MoWNb, film, in (110) orientation,, ~8 Å slab cut parallel to {10-10} of the hexagonal parent structure, with Ta occupying the outermost W sites by PBEsol → average DOS within approximately ±0.2 eV of the Fermi level 0.968 states/eV per atom
(1 0 1) tetragonal CaBa surface (space group P4/nmm), slab thickness = 8.3 Å by LDA (remark: doubtful: it includes the strain energy of another functional's geometry) → specific surface energy 0.64 J/m²
Ruddlesden–Popper Sn2Ba3O7, Fe_Sn defect, substitution level 1/4 by PBEsol → energy of substitution 1.89 eV
monoclinic NiIrCa2O6 (space group C2/m) by r2SCAN+rVV10 → largest on-site spin moment 1.774 μ_B
TaNb3W4 (space group I4mm) by WC → average DOS within approximately ±0.4 eV of the Fermi level 0.687 states/eV per atom
orthorhombic Al4ReNb11 (space group Immm), two dopants in close proximity by HSE06 → average DOS within approximately ±0.4 eV of the Fermi level 0.868 states/eV per atom
trigonal AuZr3Hf3Sb2 (space group P31m), As_Sb defect, substitution level 1/6 by PET-OMat-S (machine-learned potential) → energy of substitution -0.56 eV
YMoN3 (space group P21/m) by TASK → effective mass of electrons 0.78 m_e
trigonal Fe3Co2Mn (space group P-3m1) by r2SCAN-L (remark: doubtful: it includes the strain energy of another functional's geometry) → mixing enthalpy with respect to Pm-3m CoFe and Pm-3m MnFe 35.98 meV/atom
tetragonal Hf2Si (space group I4/mcm), Cd_Si defect, dopant: Cd, 25% by LDA → average DOS within approximately ±0.4 eV of the Fermi level 0.685 states/eV per atom
monoclinic Zn7MgO8 (space group Cm), V_Zn[0] defect (site 1 of 7), 32-atom supercell by r2SCAN → total magnetization of the cell 1.907 μ_B, largest on-site spin moment 0.414 μ_B
(1 0 0) tetragonal Ni2YbGe2 surface (space group I4/mmm), slab thickness = 8.0 Å by PBEsol → specific surface energy 1.51 J/m²